Simulation summary

r²SCAN gives Pd$_2$B (Pnnm, no. 58) a D(E) averaged from about 0.4 eV below to about 0.4 eV above E$_F$ of 0.249 states/eV per atom.